{"compound": "carbon interfacial diffusion at the coincidence-lattice interface of Cu(111) against Al-terminated Al2O3(0001) in its α phase", "system": "matched at 13:4 surface cells, rotated by 13.9°, Al2O3 strained by -4.2% and -4.2%", "method": "DFT (PBEsol)", "remark": "the same calculation in r2SCAN missed its lab check; an idealized interface; the cell's two interfaces act on each other across the thin layer", "C interstitial migration barrier along [-101] [eV]": 0.64, "C interstitial migration barrier along [1-21] [eV]": 0.64}
{"compound": "C diffusion along the coincidence interface of Mo(001) with TiN(001)", "system": "matched at 8:9 surface cells, rotated by 45°, TiN strained by -0.7% and -0.7%", "method": "r2SCAN meta-GGA", "remark": "this method missed its lab check; an idealized interface", "C interstitial migration barrier along [010] [eV]": 2.27, "C interstitial migration barrier along [-100] [eV]": 2.27}
{"compound": "C diffusion along the (11-23)[1-100] symmetric tilt grain boundary in hcp Ru", "method": "RPBE", "remark": "the same calculation in r2SCAN missed its lab check", "C interstitial migration barrier along [1-100] [eV]": 0.40, "C interstitial migration barrier along [11-2-2] [eV]": 0.92}
{"compound": "lattice diffusion of C in fcc Au", "method": "r2SCAN meta-GGA", "remark": "this method missed its lab check", "interstitial C migration barrier [eV]": 0.52}